Simulation summary

1. wurtzite AlN [P63mc], Ga on Al's site next to Ti on Al's site, charge 0, spin 1/2, about C1 symmetry, nucleus: Al with 4 N at 1.87 to 1.89 Å, 3.19 Å from the atom with the most spin: DFT-HSE06 (remark: the isotropic part lacks core polarization) principal ²⁷Al hyperfine value (smallest in size) 6.80 MHz, principal ²⁷Al hyperfine value (middle in size) 7.65 MHz, principal ²⁷Al hyperfine value (largest in size) 9.63 MHz
2. alpha-Al2O3 [#167], Si–C complex (SiAl–CO), charge 0, spin 1/2, about C1 symmetry, nucleus: Al with 5 O at 1.87 to 2.05 Å and 1 C at 2.04 Å, 2.04 Å from the atom with the most spin: DFT-HSE06 (remark: the isotropic part lacks core polarization) principal ²⁷Al hyperfine value (smallest in size) 59.0 MHz, principal ²⁷Al hyperfine value (middle in size) 59.1 MHz, principal ²⁷Al hyperfine value (largest in size) 81.0 MHz